At the r2SCAN level, Li(Hf) in monoclinic hafnium(IV) oxide (charge -3, C1 symmetry, atom: the defect's Li, with 4 O as neighbours) shows a largest eigenvalue of the on-site force-constant matrix (all other atoms held fixed) of 4.14 eV/Å², an intermediate principal value of the onsite force-constant tensor Φii (all other atoms clamped) of 2.27 eV/Å² and a self-force constant along the softest principal axis with the rest of the lattice frozen of 1.51 eV/Å².
At the r2SCAN level, the Nᵢ–Sc(Al) complex in 2H-aluminium nitride (charge 0, Cs symmetry, atom: the defect's N, with 1 N, 2 Al and 1 Sc as neighbours) shows a largest eigenvalue of the on-site force-constant matrix (all other atoms held fixed) of 51.6 eV/Å², an intermediate principal value of the onsite force-constant tensor Φii (all other atoms clamped) of 15.3 eV/Å² and a self-force constant along the softest principal axis with the rest of the lattice frozen of 9.96 eV/Å².
At the r2SCAN level, the N(O)–Ga(Al) complex in theta-aluminum(III) oxide (C2/m) (charge -1, at a 4-fold site of O, Cs symmetry, atom: the defect's N, with 1 Ga and 3 Al as neighbours) shows a largest eigenvalue of the on-site force-constant matrix (all other atoms held fixed) of 38.9 eV/Å², an intermediate principal value of the onsite force-constant tensor Φii (all other atoms clamped) of 22.9 eV/Å² and a self-force constant along the softest principal axis with the rest of the lattice frozen of 19.6 eV/Å².
According to r2SCAN, the P(Ge)–Al(Ge) complex in α-quartz germanium(IV) oxide (P3₁21) (charge 0, C1 symmetry, atom: the defect's Al, with 4 O as neighbours) has a largest eigenvalue of the on-site force-constant matrix (all other atoms held fixed) of 33.7 eV/Å², an intermediate principal value of the onsite force-constant tensor Φii (all other atoms clamped) of 29.4 eV/Å² and a self-force constant along the softest principal axis with the rest of the lattice frozen of 21.4 eV/Å².
At the r2SCAN level, Mg on Ga's site next to O on P's site in zinc-blende GaP (F-43m) (charge 0, C3v symmetry, atom: the defect's Mg, with 1 O and 3 P as neighbours) (remark: the cell may be too small) shows a largest eigenvalue of the on-site force-constant matrix (all other atoms held fixed) of 7.48 eV/Å², an intermediate principal value of the onsite force-constant tensor Φii (all other atoms clamped) of 6.69 eV/Å² and a self-force constant along the softest principal axis with the rest of the lattice frozen of 6.68 eV/Å².
According to r2SCAN, O on N's site next to O on N's site in h-BN (P63/mmc) (at the measured lattice, charge 0, C1 symmetry, atom: the defect's O with the shorter distance to its nearest B, with 2 B as neighbours) has a largest eigenvalue of the on-site force-constant matrix (all other atoms held fixed) of 46.5 eV/Å², an intermediate principal value of the onsite force-constant tensor Φii (all other atoms clamped) of 24.4 eV/Å² and a self-force constant along the softest principal axis with the rest of the lattice frozen of 10.4 eV/Å².
According to r2SCAN, the V(N)–P(N) complex in wurtzite gallium mononitride (charge +3, Cs symmetry, atom: the defect's P, with 4 Ga as neighbours) has a largest eigenvalue of the on-site force-constant matrix (all other atoms held fixed) of 25.8 eV/Å², an intermediate principal value of the onsite force-constant tensor Φii (all other atoms clamped) of 17.5 eV/Å² and a self-force constant along the softest principal axis with the rest of the lattice frozen of 16.1 eV/Å².
According to r2SCAN, the Clᵢ–S(Si) complex in diamond cubic elemental silicon (charge 0, Cs symmetry, atom: the defect's Cl, with 1 Si as neighbours) has a largest eigenvalue of the on-site force-constant matrix (all other atoms held fixed) of 15.7 eV/Å², an intermediate principal value of the onsite force-constant tensor Φii (all other atoms clamped) of 2.54 eV/Å² and a self-force constant along the softest principal axis with the rest of the lattice frozen of 0.86 eV/Å².